{"formula": "4H-SiC", "case": "Bi-on-Si substitution (Bi_Si), 4H structure, h site of the Si sublattice, defect charge +1, 1 × 10^20 defects per cm³, scattering by free carriers omitted, mean over directions", "xc": "HSE06 (partly with r²SCAN force constants) + T-matrix and Boltzmann transport", "remark": "the same calculation in r2SCAN missed its lab check on dopants that give free carriers; the defect's scattering is probably a little low; from a small supercell, whose images affect the defect strongly", "lattice thermal conductivity at 300 K (free paths limited by boundaries to 20 nm) [W/(m K)]": 26.4, "lattice thermal conductivity at 300 K (free paths limited by boundaries to 100 nm) [W/(m K)]": 56.7, "lattice thermal conductivity at 300 K (free paths limited by boundaries to 1000 nm) [W/(m K)]": 86.6}
{"formula": "gas-phase dissociative ionization e⁻ + MgEt(NH2) → Mg(NH2)⁺ + C2H5 + 2 e⁻", "xc": "CCSD(T)//ωB97X-D3(BJ)", "remark": "not checked against measurements", "thermochemical threshold energy at 0 K [eV]": 9.53}
{"formula": "the gas-phase dissociative electron attachment e⁻ + TiF2Cl2 → TiFCl2 + F⁻", "xc": "PBE0-D3(BJ)//ωB97X-D3(BJ)", "remark": "not checked against measurements", "thermochemical threshold energy at 0 K [eV]": 2.16}
{"formula": "bare (110) face of tungsten", "case": "tricarbonyl(trimethylenemethane)ruthenium adsorbed on a full inhibitor layer of butylphosphonic acid (bound by BuPO3H2 → PC4H10O3* + ½ H2; 5.4 per nm²), less one molecule per cell,, 1.48 nm² surface unit cell, gas-phase pressure of 10 Pa", "xc": "transition-state theory on optB88-vdW//r²SCAN+rVV10", "remark": "not checked against measurements; the reference layer relaxed to a lower form; with estimated vibrations", "log10 of the equilibrium fractional coverage by the intact molecule, ignoring reactions (250 °C)": -8.8}